According to r²SCAN on HSE06 geometries, Sb on Si's site next to Te on Si's site in diamond cubic Si [Fd-3m] (charge 0, spin 1/2, about C3v symmetry, nucleus: Si with 4 Si at 2.35 to 2.36 Å, 3.87 Å from the atom with the most spin, mean of 3 alike) (remark: the cell is far too small for this state; the isotropic part lacks core polarization) has a ²⁹Si isotropic hyperfine coupling constant of -8.27 MHz and a ²⁹Si anisotropic hyperfine parameter b (with A∥ = a + 2b) of -0.94 MHz.
At the HSE level, Ga on Si's site next to interstitial H in 4H-SiC [P63mc] (4H polytype, charge -1, spin 1/2, on the quasi-cubic site of Si, about Cs symmetry, nucleus: Si with 4 C at 1.89 to 1.91 Å and 1 H at 2.00 Å, 2.0 Å from the atom with the most spin) (remark: this charge is never the stable one; the isotropic part lacks core polarization) shows a ²⁹Si isotropic hyperfine coupling constant of -34.1 MHz and a ²⁹Si anisotropic hyperfine parameter b (with A∥ = a + 2b) of 0.54 MHz.